crystal	space group	system	theory	remark	result
fct PtFe	-	pressure: 12 GPa	LDA	-	lowest zone-center optical phonon frequency (negative if imaginary) 187.6 cm^-1
ZrBaF₆	Fm-3m	-	TASK	doubtful	m_e* 4.42 m₀
fluorite-type Al₂Pt	-	-3.6% axial strain along [001] at fixed cross-section	MEAM (force field)	-	strain energy 7.878 meV atom⁻¹; σ_uniaxial (tensile > 0) -4.533 GPa
Sr2Ag2NiO2Se2	I4/mmm	-	PET-OMat-S (machine-learned potential)	-	bulk elastic modulus 67 GPa
Ca₂Sr₂Sb₂S	I4/mmm	-	HSE06	-	V/N 33.0 Å3/atom
ZrTi₂Sr₃O₉	P-3m1	+1.2% (0001) biaxial strain	evGW@r²SCAN	-	calculated E_g 4.65 eV
ZnCd₅S₄Se₂	P3m1	-	B3PW91	-	calculated E_g 1.99 eV
Mo₆Ta₂TiZr	Amm2	-1% (001) biaxial strain	PET-OMat-S (machine-learned potential)	-	strain energy 2.437 meV atom⁻¹; mean in-plane stress (negative in compression) -2.335 GPa